First-principles data

Calculations on a single Mg impurity atom in a bond-switched amorphous SiO2 network at ordinary density (charge 0 e, most stable site in each amorphous cell, cell-averaged) with r2SCAN meta-GGA (remark: the glass is a bond-switching model) yield a net atomic charge of Mg from Bader analysis of 1.77 e and a net spin moment of 0 μ_B.
Calculations on Mg_Cu in a-Cu50Ta50 (mean of the per-site values) with r2SCAN meta-GGA (remark: a learned potential made the glass) yield a net atomic charge of Mg from Bader analysis of 1.53 e, a Bader volume of Mg of 5.2 Å3, a m_Mg of 0.0 μ_B and a shortest interatomic distance from Mg of 2.48 angstrom.
Calculations on a surface Mg atom (bonded to 5 O, and to O of the adsorbate; 0.1 Å above the adsorbate-free surface's top heavy atom; one of 2 alike) beside adsorbed atomic O on bare MgO(100) (coverage 0.71 per nm²) with r2SCAN on r2SCAN+rVV10 geometries yield a Bader charge on Mg in the ground state of 1.68 e and a Bader charge of Mg with the core hole (hole charge included) of 2.27 e.
Calculations on Mg substituting for Al at the unstable stacking fault for [001] slip on the (110) plane of cubic AlRu (space group Pm-3m) with r2SCAN meta-GGA (remark: this method probably overstates the magnetism) yield a net atomic charge of Mg from Bader analysis, site nearest the fault plane of 1.57 e, a dNN(Mg), site closest to fault plane of 2.498 angstrom, a Q_Bader(Mg), far from the fault of 1.60 e and a shortest bond length of Mg in the bulk-like region away from the fault of 2.629 angstrom.
With r2SCAN meta-GGA, we obtain for interstitial Mg in amorphous Si3N4 (charge +2 e, most stable site in each amorphous cell, cell-averaged) (remark: a learned potential made the glass; the guest binds to a flaw of the glass in some cells) a net atomic charge of Mg from Bader analysis of 1.73 e and a net spin moment of 0 μ_B.
Calculations on interstitial Mg in amorphous Ta2O5 (charge +2 e, most stable site in each amorphous cell, cell-averaged) with r2SCAN meta-GGA (remark: a learned potential made the glass) yield a net atomic charge of Mg from Bader analysis of 1.78 e and a net spin moment of 0 μ_B.
Calculations on interstitial Mg in amorphous Ti42C17N41 (relaxation started from the biggest holes in the network, averaged over sites) with r2SCAN meta-GGA (remark: a learned potential made the glass) yield a Bader charge of Mg at its equilibrium site of 1.70 e, a volume of the Bader basin of Mg at its resting site of 5.1 Å3, a Mg magnetic moment at the energy minimum of 0.0 μ_B and a d_min(Mg–X) at rest, X = any neighbouring atom of 2.08 angstrom.
Calculations on interstitial Mg in amorphous Al2SiO5 (charge 0 e, most stable site in each amorphous cell, cell-averaged) with r2SCAN meta-GGA (remark: a learned potential made the glass) yield a net atomic charge of Mg from Bader analysis of 1.76 e and a net spin moment of 0 μ_B.
Calculations on Mg on B's site at the coherent twin boundary on (111) in BN (space group F-43m) (a rotation twin, charge -1) with r2SCAN meta-GGA yield a net atomic charge of Mg from Bader analysis, site nearest the fault plane of 1.67 e, a dNN(Mg), site closest to fault plane of 1.823 angstrom, a Q_Bader(Mg), far from the fault of 1.67 e and a shortest bond length of Mg in the bulk-like region away from the fault of 1.82 angstrom.
With r2SCAN+rVV10, we obtain for one Mg atom on a free-standing pristine MoSe2 monolayer with the trigonal prismatic 1H structure (relaxed adsorption geometry) a net atomic charge of Mg from Bader analysis of 0.72 e, a Hirshfeld magnetic moment of Mg of 0.00 μ_B, a net spin moment of 0 μ_B and a closest Mg–Se distance of 2.88 angstrom.
Calculations on the Li–Mg complex (Li_Zn–Mg_Zn) in monoclinic GaInO4Zn (space group P2/m) (Ga and Zn ordered in rows, charge -1, atom: Mg with 5 O at 1.96 to 2.15 Å, part of the defect) with r2SCAN meta-GGA yield a ground-state Bader charge of Mg of 1.67 e.
Calculations on an extra Mg atom in amorphous Si2N2O (charge +1, mean over cells' lowest sites) with r2SCAN meta-GGA (remark: a learned potential made the glass; the guest binds to a flaw of the glass in some cells; charge or spin leaves the guest in some cells) yield a net atomic charge of Mg from Bader analysis of 1.76 e and a net spin moment of 1 μ_B.
With r2SCAN meta-GGA, we obtain for substitutional Mg solute on the Pt site at a coherent (111) twin boundary in cubic Pt (space group Fm-3m) a net atomic charge of Mg from Bader analysis, site nearest the fault plane of 1.66 e, a dNN(Mg), site closest to fault plane of 2.768 angstrom, a Q_Bader(Mg), far from the fault of 1.66 e, a shortest bond length of Mg in the bulk-like region away from the fault of 2.757 angstrom and a relaxation volume far from the fault of -0.6 Å3.
With r2SCAN on r2SCAN+rVV10 geometries, we obtain for a Mg atom (bonded to 6 C, and to 2 O of the surface) of intact adsorbed MgCp2 on hydroxylated (-111) surface of monoclinic HfO2 with 2.3 terminal and 2.3 bridging OH groups per nm² (surface concentration Γ = 0.76 nm⁻²) (remark: partly dissociated, with a bond stretched by over 18%) a Bader charge on Mg in the ground state of 1.68 e, a Bader charge of Mg with the core hole (hole charge included) of 2.15 e and an increase in the adsorbate's Bader electron population with the core hole (an overestimate of the charge transfer) of 0.21.
With r2SCAN+rVV10, we obtain for one Mg atom on free-standing monolayer 1H-WSe2 with one Se vacancy in the upper face (where it lands from above) a net atomic charge of Mg from Bader analysis of 1.51 e, a Hirshfeld magnetic moment of Mg of 0.12 μ_B, a net spin moment of 2 μ_B and a closest Mg–W distance of 2.79 angstrom.
With r2SCAN meta-GGA, we obtain for an added Mg atom (bonded to 5 O at 1.93 to 2.33 Å; 2.5 Å into the amorphous Al2O3 from the electrode's outer plane) at Mg on Al's site (2.5 Å into the amorphous Al2O3 from the electrode's outer plane) in a stack of amorphous Al2O3 between Mo(110) electrodes with 6.2 more O per nm² (remark: one small model of the interface; the stack has a lower, rebuilt form) a Bader charge on Mg in the ground state of 1.75 e and an electron gain Δn at the core-hole site (bands within ~1 eV of EF) of 0.03.